Simulation summary

crystal  space group  system  theory  remark  result
solution equilibrium [Ir(H2O)6]^3+ + C2H7NO <=> [Ir(C2H7NO)(H2O)4]^3+ + 2 H2O with water as the solvent  -  ligand, in any protonation state: ethanolamine  ωB97M-V/SMD//B3LYP-D4 with 12 explicit outer waters plus a DLPNO-CCSD(T) correction found without them  the same calculation in ωB97M-V/SMD missed its lab check; the method's mean absolute error on like measurements is 2.3 log units  log10 of the binding constant at 25 °C 14.2
amorphous In-Ga-Zn oxide (In:Ga:Zn = 3:2:1)  -  O atom (bonded to 2 In, 1 Ga and 1 Zn; to 2 In and 1 Ga without the defect; 3.84 Å from the defect) at an O vacancy (charge 0; the missing O was bonded to 1 In, 1 Ga and 2 Zn; nearest metals Ga at 1.7 Å, Zn at 2.0 Å, In at 2.4 Å, Zn at 2.5 Å and Ga at 3.2 Å)  r²SCAN  such values missed their lab check; a learned potential made the glass  quadrupole coupling C_Q of ¹⁷O -1.91 MHz; field-gradient asymmetry η 0.84
a-GaZnO (Ga:Zn = 1:5)  -  Zn atom (bonded to 5 O at 2.00 to 2.21 Å), defect-free, quenched sample 3  r²SCAN  such values missed their lab check; a learned potential made the glass  quadrupole coupling C_Q of ⁶⁷Zn 16.1 MHz; field-gradient asymmetry η 0.70
wurtzite BeO  -  pair made of a missing beryllium atom and a missing beryllium atom, in its lowest form at each charge  r²SCAN  the spin is unsure; not checked against measurements  transition level above valence band (-1/-2) 1.74 eV; pressure coefficient of the transition level's height above the valence band (-1/-2) 13 meV/GPa; pressure coefficient of the transition level's depth below the conduction band (-1/-2) 36 meV/GPa
wurtzite Al0.86Sc0.14N(0001) capacitor with Co(0001) electrodes under short-circuit boundary conditions  -  8 cation planes thick, ordered alloy with zigzag chains of the rarer cation, hcp Co strained to fit the film, abrupt single-domain model  LDA on r2SCAN+rVV10 geometries  the same calculation in r2SCAN+rVV10 missed its lab check; an electrode reconstructed; includes any change in the interface's bonding  change in the electron barrier on polarization switching (pointing away from the electrode minus toward it) -0.19 eV
N DB with two Si back bonds near the Si3N4/(001) Si interface  -  3.0 Å into the amorphous Si3N4 from interface 1, total charge 0, reaction: N-H → bare N + H on a nearby anion  r²SCAN  one path at one site in one model; only H's modes are counted; not checked against measurements  zero-point correction to the forward barrier (with hydrogen) -0.126 eV; zero-point correction to the forward barrier (with deuterium) -0.089 eV; zero-point correction to the reverse barrier (with hydrogen) -0.144 eV; zero-point correction to the reverse barrier (with deuterium) -0.102 eV; zero-point correction to the reaction energy (with hydrogen) 0.018 eV; zero-point correction to the reaction energy (with deuterium) 0.013 eV
bond scission in AlH(CH3)2* to give AlH(CH3)* and CH3* on Al-terminated RuAl(100) with a pre-existing Cl adlayer of 5.6 atoms per nm²  -  1.07 nm² cell  harmonic transition-state theory on r2SCAN+rVV10//rev-vdW-DF2  the same calculation in rev-vdW-DF2 missed its lab check on clean surfaces' barriers; the barrier may be too high, as the path starts above the reactants' lowest state; the search may have missed a lower arrangement of the layer; no saddle was found on the path  log10 of the forward rate constant in s⁻¹ (200 °C) 3.7; log10 of the forward rate constant in s⁻¹ (300 °C) 5.6; log10 of the forward rate constant in s⁻¹ (400 °C) 6.9; log10 of the backward rate constant in s⁻¹ (300 °C, per site at unit coverages) 6.6; log10 of the reaction probability per collision from the gas (300 °C, if the layer doesn't block it) 0.0
gaseous WHCl2  -  name: dichlorohydridotungsten  binary-encounter-Bethe (BEB) theory on G0W0 levels//ωB97X-D3(BJ)  not checked against measurements  total electron-impact ionization cross section at 70 eV 12.9 Å²; total electron-impact ionization cross section at 100 eV 12.3 Å²; total electron-impact ionization cross section at 200 eV 9.49 Å²; total electron-impact ionization cross section at 500 eV 5.45 Å²; total electron-impact ionization cross section at 1000 eV 3.27 Å²
one F atom on free-standing graphene with a four-atom hole (one C and its three neighbours) whose 6 rim atoms each carry one H  -  -  RPBE-D3(0) on r2SCAN+rVV10 geometries  barely checked against measurements  binding energy (at its deepest site, against the free atom, positive if bound) 3.12 eV; energy relative to ½ F2 (at its deepest site) -2.15 eV; energy relative to an adatom on the pristine sheet (at its deepest site) -1.59 eV
added Ir atom in a-Y2Si2O7  -  charge 0, mean over cells' lowest sites  r²SCAN  not checked against measurements; a learned potential made the glass; the glass settled further in some cells  solution energy (against bulk Ir) 3.95 eV; solution energy (against a free Ir atom) -3.15 eV
Ge  Fd-3m  Ag_Ge at the perfect screw dislocation, Burgers vector 1/2⟨110⟩, line along ⟨110⟩, core structure: glide set, reconstructed with a double period, one defect per 16.1 Å of line  HSE06 on r2SCAN geometries  the same calculation in r2SCAN missed its lab check in Si; an electronic state is unsure  binding energy to the dislocation (positive if they attract, Fermi level 0.17 eV above the valence band) 1.58 eV; binding energy to the dislocation (positive if they attract, Fermi level 0.42 eV above the valence band) 1.54 eV
reaction Rh(Cp)* + H* → Rh* + CpH* on Rh(211)  -  -  harmonic transition-state theory on rev-vdW-DF2  this method missed its lab check on barriers; an adsorbate's ring lies on the surface, and has nearly left its metal; only an estimate, as no saddle converged  log10 of the forward rate constant in s⁻¹ (200 °C, per site at unit coverages) 3.6; log10 of the forward rate constant in s⁻¹ (300 °C, per site at unit coverages) 5.2; log10 of the forward rate constant in s⁻¹ (400 °C, per site at unit coverages) 6.4
a-GaZnO (Ga:Zn = 1:2)  -  Ga atom (bonded to 5 O at 1.86 to 2.05 Å), defect-free, quenched sample 5  HSE06 on r2SCAN geometries  such values missed their lab check; a learned potential made the glass  quadrupole coupling C_Q of ⁷¹Ga 13.6 MHz
a-InGaO (In:Ga = 1:2)  -  O atom (bonded to 2 In and 1 Ga at 1.83 to 2.12 Å), defect-free, quenched sample 4  r²SCAN  such values missed their lab check; a learned potential made the glass  quadrupole coupling C_Q of ¹⁷O 5.80 MHz; field-gradient asymmetry η 0.28
a-InZnO (In:Zn = 1:3)  -  O atom (bonded to 4 Zn; 3.81 Å from the defect) at interstitial H (charge +1; as a hydroxyl; nearest metals Zn at 2.4 Å, Zn at 2.4 Å, Zn at 2.6 Å, Zn at 2.6 Å and In at 2.6 Å)  LAK on r2SCAN geometries  such values missed their lab check; a learned potential made the glass  quadrupole coupling C_Q of ¹⁷O -1.97 MHz
a-GaZnO (Ga:Zn = 2:1)  -  Ga atom (bonded to 4 O; 2.54 Å from the defect) at interstitial H (charge -1; as H on metal; nearest metals Ga at 1.6 Å, Ga at 2.5 Å, Zn at 2.6 Å, Ga at 2.9 Å and Ga at 3.1 Å)  LAK on r2SCAN geometries  such values missed their lab check; a learned potential made the glass; usually not the lowest form at this charge  quadrupole coupling C_Q of ⁷¹Ga -15.2 MHz
a free-standing (100) film of 3 cation layers cut from polar orthorhombic (Pca21) Hf0.5Zr0.5O2  -  polar axis c, Hf and Zr in alternate planes, bare  HSE06 on r2SCAN+rVV10 geometries  this method missed its lab check; it may have no barrier to the lower form; only metastable; the k-mesh can miss a band edge  ionisation energy (from the bulk band edge, polarization's positive face) 8.42 eV; ionisation energy (from the bulk band edge, polarization's negative face) 8.57 eV
diamond cubic Si  Fd-3m  S on Si's site next to S on Si's site, net spin 1 μB at charge +1 and 0 μB at charge 0  r²SCAN  depends on the cell's size  mass-weighted displacement ΔQ between the charge states (+1/0) 0.39 amu^½ Å; largest displacement of an atom between the charge states (+1/0) 0.02 Å
unmodified molybdenum (110)  -  ordered monolayer of the phosphonic acid C6H2F5O3P (R-PO(OH)2 → RPO3H* + ½ H2, R = pentafluorophenyl), 4.09 molecules per nm², 2 per cell  rev-vdW-DF2  this kind of calculation missed its lab check; such tilts were far too large  mean tilt of the tails from the surface normal 5 degrees
a-In–Ga–Zn–O with cation ratio In:Ga:Zn = 3:1:1  -  O atom (bonded to 3 In at 2.02 to 2.11 Å), defect-free, quenched sample 7  r²SCAN  such values missed their lab check; a learned potential made the glass  quadrupole coupling C_Q of ¹⁷O 5.02 MHz; field-gradient asymmetry η 0.76
antiparallel bilayer of GaSe-type AlSe on PtSe2 in AbC CbbC stacking  -  sites lettered from the bottom, anions in capitals, strained to a common lattice  LDA  not checked against measurements  energy relative to AbC AccA stacking 72.52 meV per unit cell; interlayer spacing between the facing atomic planes 3.762 Å; electrostatic potential step (vacuum above minus below) 109.6 mV
a-In–Ga–Zn–O with cation ratio In:Ga:Zn = 5:1:6  -  O atom (bonded to 2 In and 1 Ga; 2.84 Å from the defect) at an O vacancy holding one H (charge +1; as H on metal; the missing O was bonded to 2 In and 2 Zn; nearest metals Zn at 2.0 Å, In at 2.1 Å, In at 2.1 Å, Ga at 3.7 Å and Ga at 3.7 Å)  r²SCAN  such values missed their lab check; a learned potential made the glass; includes a lasting rearrangement of the glass  quadrupole coupling C_Q of ¹⁷O 4.49 MHz; field-gradient asymmetry η 0.51
parallel bilayer of GaSe-type InTe in AbbA BccB stacking  -  sites lettered from the bottom, anions in capitals  HSE06 on r2SCAN+rVV10 geometries  not checked against measurements  mean electrostatic potential at the upper layer's atoms minus the lower's -31.4 mV
ZrN  Fm-3m  Ga solute, rich limits set by the pure elements or spontaneous vacancies, ignoring other compounds  optB86b-vdW on r2SCAN geometries  not checked against measurements  equilibrium activation energy of diffusion as an interstitial, from its most stable site (Zr-rich) 7.85 eV; equilibrium activation energy of diffusion as an interstitial, from its most stable site (N-rich) 9.56 eV